Computed values

We ran HSE06 on the (Mg_C + S_C) complex in cubic diamond (C) (charge -1, spin 1/2, about Cs symmetry, nucleus: S with 3 C at 1.71 to 1.84 Å and 1 Mg at 2.12 Å, part of the defect and with the most spin) (remark: this charge is never the stable one; probably depends on the cell's size; the isotropic part lacks core polarization) and found that its A_iso(³³S) is 26.9 MHz and its uniaxial hyperfine constant (A∥ − a)/2 of sulfur-33 is 24.7 MHz.